When Sn3Pb3S4Se2 in P3m1, trigonal is calculated with MACE-MPA-0 (machine-learned potential), the bulk modulus K is 48 GPa.
We ran DFT (PBEsol) on ordered Mn2FeGe0.5Si0.5 in P-4m2, tetragonal (-1.2% biaxial strain parallel to (001)) (remark: doubtful) and found that its near-Fermi-level density of states (DOS, window half-width ≈ 0.2 eV) is 0.405 states/eV per atom, its spin polarization near E_F is 63.23 %, its highest spin moment of any atom is 2.345 μ_B, its total energy per atom referenced to zero strain is 3.564 meV per atom and its average of the two in-plane principal stresses (tension taken as positive) is -4.317 GPa.
When Tl3Co2Mn in P4/mmm, tetragonal is calculated with PBEsol+SOC, the near-Fermi-level density of states (DOS, window half-width ≈ 0.2 eV) is 0.929 states/eV per atom, the highest spin moment of any atom is 3.384 μ_B and the largest magnitude of the atomic orbital moment μ_L is 0.074 μ_B.
When C14H4S12 in P-1, triclinic (-2% biaxial strain parallel to (001)) is calculated with r2SCAN+D3(BJ), the total energy per atom referenced to zero strain is 0.800 meV per atom and the average of the two in-plane principal stresses (tension taken as positive) is -0.562 GPa.